Calculated properties

GaBaSbF (P4/nmm), (100) slab, 9.6 Å film | r2SCAN meta-GGA | IP 3.5 eV
TiAg4 intermetallic (I4/m), (100) slab, 16.1 Å film | r2SCAN meta-GGA | avg. NN distance r_NN 2.821 Å | slab thickness between the outermost nuclei 15.45 Å | minimum interatomic distance 2.789 Å
TiAuZnGa intermetallic (P-1) | r²SCAN+D3(BJ)-ATM | atomic volume 15 Å³/atom
Sr2Zn3InAl4 intermetallic (P-4m2), neutral Al vacancy (site 3 of 3), 30-atom cell, from the pure elements | DFT (PBEsol) | formation enthalpy 0.7 eV
manganese titanium chromium telluride Mn2TiCrTe6 (R3), neutral Mn vacancy (next to 1 Cr and 6 Te), 30-atom cell | DFT (PBEsol) | density of states within about 0.4 eV of the Fermi energy 0.653 states/eV per atom | spin polarization around the Fermi energy 6.53 % | total magnetic moment per cell 10 μ_B | highest spin moment of any atom 3.420 μ_B
Sr2Sn3O8 (C2/m), (110) surface, 11.1 Å film | HSE06 hybrid DFT | computed min. direct gap 3.675 eV
In2GaAs2Sb (P-3m1) | HSE06 hybrid DFT | density of states within about 0.4 eV of the Fermi energy 0.383 states/eV per atom
double perovskite strontium aluminum niobate | MS-PBEl | computed widest DOS gap near the Fermi level E_F 3.316 eV | computed HOMO-LUMO energy gap ΔE_HL 3.316 eV
V2Nb2CN3 (P3m1), (11-20) slab, 7.2 Å film | r²SCAN+D3(BJ) (remark: doubtful: it includes the strain energy of another functional's geometry) | surface energy σ 3.2 J m-2
ilmenite cadmium metastannate, Cu substitutional on Cd, 1 in 8 | r2SCAN meta-GGA | unit-cell edge length a 5.472 Å | unit-cell parameter c 14.92 Å | average nearest-neighbor distance at the 6-coordinate dopant site 2.231 Å | relative change in mean atomic volume -1.638 %
RbSb2Se4 (P-1), (110) surface, 10.6 Å film | r²SCAN+D3(BJ)-ATM | computed energy gap 1.7 eV
zirconium copper telluride Zr6CuTe2 (P-62m), (10-10) slab, 13.1 Å film | r2SCAN meta-GGA | avg. NN distance r_NN 2.819 Å | slab thickness between the outermost nuclei 11.35 Å | minimum interatomic distance 2.632 Å